DFT results

When MnCo3B4 (space group Pm) is calculated with r²SCAN, the local magnetic moment on Mn is 2.19 μ_B.

We ran r²SCAN on the 119Sn Mössbauer spectrum of BaPtZnSn2 (space group P4/nmm) and found that its mean isomer shift δ with respect to CaSnO$_3$ or SnO$_2$ is 1.87 mm/s.

We ran r²SCAN on the La-Pt-Zn-Al compound La$_2$PtZn$_3$Al$_4$ (space group P$\bar{4}$m2) and found that its hyperbolic bandwidth is 0.00 eV and its mean interband ε″ (800–2500 nm) is 29.

We ran r2SCAN+rVV10 on thallium silver tin chloride (TlAgSn$_2$Cl$_6$) (space group P1) and found that its hole effective mass at 18° from the c axis is 1.1 m_0, its hole effective mass m$_h$* at 15° to the [1$\bar{1}$0] axis is 1.6 m_0 and its hole effective mass m$_h$* at 9° to the [11$\bar{1}$] axis is 4.7 m_0.